Simulation summary

Hf6Al7(01-12) surface (R-3m) / r²SCAN / vacuum work function 3.94 eV
HfZnAl2(101) surface (P4/mmm) / r²SCAN / vacuum work function 4.06 eV
LiTl(210) surface (Pm-3m) / r²SCAN / vacuum work function 3.41 eV
NdMg5Ni (Cmcm), (130) surface, no spin / r²SCAN / vacuum work function 3.46 eV
TiGe (P213), (100) surface / r²SCAN / vacuum work function 4.55 eV
HfNi3(001) surface (Pmmn), ISPIN = 1 / r2SCAN+rVV10 / vacuum work function 4.99 eV
Co5Al3(221) surface (Cmmm) / GGA-PBEsol / vacuum work function 4.90 eV
ScAg4(310) surface (I4/m) / r²SCAN / vacuum work function 4.04 eV